DFT results

[r²SCAN+rVV10] AgSn₂As₃ (space group Cc, no. 9): energy of the cheapest swap of two unlike atoms = 0.82 eV